DFT results

[HSE] Ag2BrCs3 (P4/mmm), lattice fixed to that of Cs3Ag2I: softest optical mode frequency at q = 0 (negative if unstable) = 17.89 cm⁻¹
[MACE-MPA-0 (machine-learned potential)] CHfNbSn (P6_3mc): softest optical mode frequency at q = 0 (negative if unstable) = 58.77 cm⁻¹